According to binary-encounter-Bethe (BEB) theory on Hartree-Fock orbitals with an ωB97M-V threshold, gaseous RuCp(SiH3)(CO) (name: carbonyl(cyclopentadienyl)(silyl)ruthenium) (remark: not checked against measurements; Hartree-Fock's electronic state may differ from DFT's) has a peak total electron-impact ionization cross section of 22.5 Å² and an electron energy at the peak of the ionization cross section of 75 eV.